Computed values

We ran r2SCAN+rVV10 on the InPt2Cs2(001) surface in C2/m and found that its surface energy γ is 0.12 J/m².